DFT results

AMSET (on r2SCAN's bands) gives GaInSeS2 (space group Cmc2_1) an electron mobility in the cell of 187.6 cm2/V·s and a μh in the photovoltaic cell of 15.8 cm2/V·s.
r2SCAN meta-GGA gives MgLi2H4 (space group Cmmm) an E_form of -0.34 eV atom⁻¹.